With r2SCAN, we obtain for IrTiP in P6$_{3}$mc a density ρ of 10.20 g/cm3, a decomposition energy ΔE$_{d}$ (compound minus competing phases) of 212 meV/atom, a cohesive energy of 5.99 eV/atom and an electronic DOS g(E$_{F}$) of 0.21 per eV per atom.

Calculations on ordered Cs$_{0.5}$K$_{0.5}$AuS$_{2}$ in P4/m with r2SCAN yield a density ρ of 5.30 g/cm3, a decomposition energy ΔE$_{d}$ (compound minus competing phases) of 7 meV/atom and a cohesive energy of 3.23 eV/atom.